1. 4H-SiC(0001) with 1 ML H (one per top Si), reaction Si-H* + AlMe3 → Si-AlMe2* + CH4 (ligand exchange on a hydrogen-ended surface), calculated in a cell of 0.98 square nanometers: transition-state theory on HSE06-D3(BJ)//r2SCAN+rVV10 (remark: not checked against measurements; on the hexagonally stacked one of this polytype's two terraces) log10 of the rate of crossing the barrier in s⁻¹ (from the gas at 1 Torr, per free site, 100 °C) -15.6, log10 of the rate of crossing the barrier in s⁻¹ (from the gas at 1 Torr, per free site, 200 °C) -12.4, log10 of the rate of crossing the barrier in s⁻¹ (from the gas at 1 Torr, per free site, 300 °C) -10.3, log10 of the rate of crossing the barrier in s⁻¹ (from the gas at 1 Torr, per free site, 400 °C) -8.8, log10 of the rate constant of crossing the barrier in s⁻¹ (from the adsorbed state, 100 °C) -10.0, log10 of the rate constant of crossing the barrier in s⁻¹ (from the adsorbed state, 200 °C) -5.4
2. zinc-blende AlAs [F-43m], tellurium-silicon pair (Te_As–Si_Al), lowest formation energy configuration for each q: DFT-HSE06 (remark: not checked against measurements) relaxation volume (charge 0) 7.5 Å³, slope of the formation energy with tensile biaxial strain in the (001) plane (charge 0) -37 meV/%, slope of the formation energy with tensile strain under uniaxial stress along [110] (charge 0, minimum over orientations) -34 meV/%, slope of the formation energy with tensile strain under uniaxial stress along [110] (charge 0, maximum over orientations) -3 meV/%
3. the reaction 4 TiCpCl3(g) + 30 H2(g) → Ti(s) + 3 TiCl4(g) + 20 CH4(g): CCSD(T) with measured sublimation enthalpies reaction enthalpy at 298 K -15.60 eV
4. outward diffusion of O at the Cu(111) surface, the most weakly bound atom of an adsorbed layer of 5.9 O atoms/nm² (3 per cell), with the others left on the surface, from its most stable site up to 2.15 Å deep to that on the surface: r2SCAN+rVV10 + harmonic transition-state theory on rescaled rev-vdW-DF2 geometries and vibrations (remark: not checked against measurements; a host atom moved far off its site; rough, as the saddle is mainly a motion of other atoms; the saddle leads to a state with another adatom moved) log10 of the rate constant in s⁻¹ (200 °C) 10.2, log10 of the rate constant in s⁻¹ (300 °C) 10.7, log10 of the rate constant in s⁻¹ (400 °C) 11.0
5. GaAl3P4 [P-43m], interstitial Co, an ordered alloy: DFT-HSE06 distance from the Co atom to its nearest neighbour, Al (charge +1) 2.49 Å, distance from the Co atom to its nearest neighbour, P (charge 0) 2.39 Å
6. β-Ga2O3 [C2/m], Tc on Ga's site, charge +1, spin 3/2, on the Ga site with 6 O at a mean 2.00 Å, about Cs symmetry, nucleus: Ga with 6 O at 1.92 to 2.13 Å, 3.1 Å from the atom with the most spin, mean of 2 alike: DD-PBE0 on HSE06 geometries quadrupole coupling eQVzz/h of ⁶⁹Ga 11.7 MHz, net spin on the atom (in its Voronoi cell) 0.008 electrons
7. fluorine incorporated in place of oxygen in the amorphous InGaZnO4 network, q = +1, fluoride, d(F–Ga) = 1.90 Å, 1.96 Å: DFT-r2SCAN (remark: a learned potential made the glass) highest harmonic wavenumber of the defect's atoms, with the host held 447 cm-1, Bader charge of that F -0.79 e
8. gaseous MoO2(NEt2), name: (diethylamido)dioxomolybdenum: binary-encounter-Bethe (BEB) theory on G0W0 levels//ωB97X-D3(BJ) (remark: not checked against measurements) total electron-impact ionization cross section at 70 eV 21.5 Å², total electron-impact ionization cross section at 100 eV 21.3 Å², total electron-impact ionization cross section at 200 eV 17.4 Å², total electron-impact ionization cross section at 500 eV 10.4 Å², total electron-impact ionization cross section at 1000 eV 6.37 Å²
9. near-interfacial C_i defect in an a-HfO2/a-InGaZn4O7 stack, 4.5 Å into the amorphous InGaZn4O7 from interface 2, bonded to 3 O at charge +4, bonded to 1 Ga + 2 O at charge +2, Fermi level at the VBM of amorphous InGaZn4O7, against graphite: HISS (remark: one site in one model; includes a wider rearrangement of the stack; the defect moves or rebonds away from this site; not converged with the cell's size; not checked against measurements) formation energy (charge +3) -7.17 eV
10. alpha-As2Se3, niobium-on-arsenic substitution, 4e site, 3-fold Se coordination, ⟨d⟩ = 2.43 Å: r2SCAN+rVV10 with HSE06 band edges (remark: such peaks were too low in GaN) emission peak if radiative (electron capture at charge +1) 0.84 eV
11. bare Rh(111) following hydrogen adsorption, 24.1 × 10¹⁴ cm⁻² H added, simulation cell with a 0.75 nm² cross-section parallel to the surface: RPBE//r2SCAN+rVV10 (remark: a rebuilt layer, which a real surface needn't reach; r2SCAN+rVV10 missed its lab check on level shifts; r2SCAN+rVV10's magnetism here may be an artefact) work function 4.79 eV, change in work function from the unmodified surface -0.20 eV
12. amorphous In-Ga-Zn oxide (In:Ga:Zn = 1:2:1), Ga atom (bonded to 4 O; to 5 O without the defect; 2.59 Å from the defect) at interstitial H (charge -1; as a hydroxyl; nearest metals Zn at 2.5 Å, Zn at 2.5 Å, Ga at 2.6 Å, Ga at 2.6 Å and Ga at 2.9 Å): DFT-r2SCAN (remark: not checked against measurements; a learned potential made the glass; metals trap two of the electrons, and in HSE06 such forms are almost never as stable as charge +1; includes a lasting rearrangement of the glass; without the cell's charged background, about 0.2 eV higher per unit of positive charge; with the core hole its sign may differ) initial-state Ga 1s binding-energy shift (relative to its element's mean in the defect-free film) 0.38 eV, initial-state Ga 1s binding-energy shift (relative to the same atom without the defect) 0.07 eV
13. H-capped 4H-SiC(11-20), neutral O atom on C's site, calculated in a cell of 1.07 square nanometers: r2SCAN+rVV10 (remark: this method missed its lab check; the dopant has lost some of that site's bonds) segregation energy from the fifth atomic layer to the third atomic layer (negative if favourable) -0.15 eV, segregation energy from the fifth atomic layer to the top atomic layer, with that site's H gone to the gas as ½ H2 (negative if favourable) -1.48 eV
14. an O vacancy near the interface of amorphous Al2O3 on ZnO(11-20), 2.4 Å into the ZnO from interface 2, at a site bonded to 4 Zn: DFT-HSE06 (remark: one site in one model; a metastable level; not converged with the cell's size; this method missed its lab check) transition level above valence band of ZnO (+2/+1) 2.16 eV, transition level below conduction band of ZnO (+2/+1) 0.37 eV, transition level above valence band of amorphous Al2O3 (+2/+1) 2.75 eV, transition level below conduction band of amorphous Al2O3 (+2/+1) 2.69 eV, transition level above valence band of ZnO (+1/0) 1.78 eV, transition level below conduction band of ZnO (+1/0) 0.74 eV
15. Zn on Ga's site with added H near the interface of Al2O3 on cation-terminated In0.5Ga0.5As(001), 3.4 Å into the In0.5Ga0.5As from interface 1, the upper cation-terminated (001) face of In0.5Ga0.5As against Al2O3: DFT-r2SCAN (remark: one site in one model; this method missed its lab check) As-H bond length (charge state 0) 1.520 Å, harmonic As-H stretch wavenumber (charge state 0) 2106 cm-1, anharmonic As-H stretch wavenumber (charge state 0) 2048 cm-1, harmonic As-D stretch wavenumber (charge state 0) 1500 cm-1, anharmonic As-D stretch wavenumber (charge state 0) 1468 cm-1
16. Ta(NtBu)(NEt2)3 adsorbed on bare TiN(111), ending in Ti, coverage 0.68 per nm², intact: r2SCAN+rVV10 (remark: the slab's magnetism is unchecked; the slab's magnetism is probably much exaggerated; at best metastable, as a reacted form is lower in r2SCAN+rVV10) deformation energy of the surface 0.21 eV, deformation energy of the adsorbate 4.89 eV, interaction energy of the deformed adsorbate and surface -8.29 eV, nonlocal dispersion term of the adsorption energy -1.80 eV